Simulation summary

crystal	space group	system	method	result
ZrTaW2C4	C2/m	at 4.5 GPa	DFT (PBEsol)	density of electronic states g(E) within roughly 0.2 eV on either side of the Fermi level 0.241 states/eV per atom
HfAuMn	I4mm, no. 107	lattice parameters set to HfPdMn values	DFT (PBEsol)	K0 180 GPa